LaTaN3 (Cm, No. 8)
functional: HSE
theoretical bandgap energy: 1.28 eV

vanadyl arsenate (P21/c, No. 14)
functional: an optimally tuned hybrid with spin-orbit coupling
theoretical bandgap energy: 4.73 eV

AgMoO2(AsO4) (Pnma, No. 62)
functional: DD-r2SCANH with spin-orbit coupling
theoretical bandgap energy: 3.82 eV

V5Si (Cmmm, No. 65)
functional: GGA-PBEsol
theoretical bandgap energy: 0.00 eV

Ho2GaSe (Cmcm, No. 63)
functional: HSE
remark: 4f levels left out
theoretical bandgap energy: 0.00 eV

Ni3O2(BO3) (Pbam, No. 55)
functional: HSE
theoretical bandgap energy: 1.50 eV

Sn15VTe16 (Im-3m, No. 229)
functional: HSE
theoretical bandgap energy: 0.00 eV

Ag7Cu(P2O7)4 (C2)
functional: HSE
theoretical bandgap energy: 1.99 eV

AgTi15N8 (Imm2, No. 44)
functional: r²SCAN
theoretical bandgap energy: 0.00 eV

Hf7ZrO16 (Fm-3m, No. 225)
functional: r2SCAN0
theoretical bandgap energy: 6.33 eV

Sc7Hg2Te2 (Imm2)
functional: HSE
theoretical bandgap energy: 0.00 eV

InNbO3 (I41md, No. 109)
functional: HSE
theoretical bandgap energy: 0.45 eV